Calculated properties

Within harmonic transition-state theory on RPBE//rev-vdW-DF2, the reaction Ir(EtCp)(chd)* + O* → Ir(EtCp)* + cyclo[CH(O)CHCH2CH2CHCH]* on Ir(111) precovered with 5.0 O per nm² (1.61 nm² cell, chd: 1,3-cyclohexadiene) (remark: an adsorbed state may be short-lived; the barrier may be too high, as the path starts above the reactants' lowest state; a lower path, on which other bonds change too, may exist; the barrier may be too low, as DFT didn't follow the whole path; the path may rise further; only an estimate, as no saddle converged; may be too fast, as any rise to the separated fragments isn't counted) is found to have a log10 of the forward rate constant in s⁻¹ at 200 °C, per site at unit coverages of -19.5, a log10 of the forward rate constant in s⁻¹ at 300 °C, per site at unit coverages of -13.8 and a log10 of the forward rate constant in s⁻¹ at 400 °C, per site at unit coverages of -9.8.

Nb on Hf's site next to interstitial F in monoclinic HfO2 (P21/c) (charge -1, spin 1/2, about C1 symmetry, nucleus: O with 2 Hf at 2.04 to 2.05 Å and 1 Nb at 2.09 Å, 2.09 Å from the atom with the most spin) was studied in r2SCAN on HSE06 geometries, where its Voronoi spin population of the atom equals 0.032 electrons.

A molybdenum-for-zinc substitution in Zn<sub>4</sub>SeS<sub>3</sub> (P-43m, cubic) (atomically ordered alloy) was studied in HSE, where its maximum stable charge state, q<sub>max</sub> equals 2 e and its lower end of the stable charge-state range equals -1 e.

The etch step CH3F(g) → CH3 (on 3 Ni) + F (on 3 Ni) (CH3F breaking its C-F bond) on clean Ni(111) (surface area of 0.83 nm² per cell) was studied in r2SCAN+rVV10, where its Bader charge of the reacting C atom in the activated complex equals 0.09 e and its Bader charge of the reacting F atom in the activated complex equals -0.66 e.